First-principles data

According to HSE06, BaLaCuO₄ (I4mm) has a calculated min. direct gap of 1.91 eV.

At the r2SCAN level, LaIn₂Ge₂ (P-3m1) (remark: metallic, and in good metals electrons carry most of the heat) shows a Wiedemann–Franz estimate of κ_e at T = 300 K of 11 W m⁻¹ K⁻¹, a B/G of 2.60, a compressional wave velocity of 3.71 km s⁻¹, a transverse sound velocity of 1.87 km s⁻¹, an average elastic wave velocity v_m of 2.10 km s⁻¹, a θ_D of 210 K and an amorphous limit of the lattice thermal conductivity of 0.47 W m⁻¹ K⁻¹.

At the r2SCAN level, Li₂PaUO₆ (R-3) shows a calculated band gap of 1.66 eV.

At the HSE06 level, BiIn₂Se₄I (Pnma) shows a calculated band gap of 2.14 eV.